Simulation summary

bare Cu(100) / r2SCAN+rVV10 / work function φ 4.7 eV